Antimony-121 Mössbauer spectra of Ba₃LuSb₃ [#15] was studied in r²SCAN+rVV10, where its average Mössbauer isomer shift (IS) referenced to InSb equals 1.22 mm/s. Antimony-121 Mössbauer spectra of BaIr₂Sb₂ [#11] was studied in r2SCAN meta-GGA, where its average Mössbauer isomer shift (IS) referenced to InSb equals 1.47 mm/s. Within r2SCAN meta-GGA, antimony-121 Mössbauer spectra of Ca₂Pt₄InSb₃ [#115] is found to have an average Mössbauer isomer shift (IS) referenced to InSb of 1.68 mm/s. The 121Sb Mössbauer spectrum of CaLa3Sb4 [Pm-3m] was studied in r²SCAN+rVV10, where its average Mössbauer isomer shift (IS) referenced to InSb equals 0.78 mm/s.